Within transition-state theory on HSE06-D3(BJ)//r2SCAN+rVV10, the reaction N-H* + Si2Cl6 → N-Si(SiCl3)Cl2* + HCl (first ligand exchange; SiCl3 = trichlorosilyl) on (101) face of low cristobalite (SiO2) carrying 4.9 NH2 per nm² (1.63 nm² simulation cell) (remark: r2SCAN+rVV10 missed its lab check on barriers; a higher saddle may lie on the way; the products lie above the transition state; the surface is metastable, as it has a lower form) is found to have a common logarithm of the barrier-crossing frequency per free site, in s⁻¹, from the gas at 1 Torr and 300 °C of 4.4, a common logarithm of the barrier-crossing frequency per free site, in s⁻¹, from the gas at 1 Torr and 400 °C of 3.6, a log10 of the surface reaction rate constant in s⁻¹, starting from the adsorbed state, at 100 °C of 8.4, a log10 of the surface reaction rate constant in s⁻¹, starting from the adsorbed state, at 200 °C of 9.3, a log10 of the surface reaction rate constant in s⁻¹, starting from the adsorbed state, at 300 °C of 10.0 and a log10 of the surface reaction rate constant in s⁻¹, starting from the adsorbed state, at 400 °C of 10.4.